First-principles data

a free-standing (111) film of 6 cation layers cut from polar orthorhombic (Pca21) HfO2, polar axis c, with 1 × (OH⁻ added on the positive face and H⁺ added on the negative face), doped with 1 Si for Hf per 45 Å² cell, dopants in the outermost cation layer at the polarization's negative face / one-shot HSE06 on r2SCAN+rVV10 orbitals and geometries (remark: the same calculation in r2SCAN+rVV10 missed its lab check; includes a lasting rearrangement of the host) / segregation energy from the film's middle (negative if favorable): -1.356 eV per Si